First-principles data

Calculations on Mg4PtSn in R-3m with GGA-PBEsol yield a B<sub>0</sub> of 54 GPa.